DFT results

compound & symmetry & theory & E$_{form}$ [eV atom⁻¹] \\
\hline
tetragonal Zn$_2$GeSe$_4$ & #82 & r²SCAN & -0.60 \\
orthorhombic Nb$_5$Ru & #65 & r²SCAN & -0.17 \\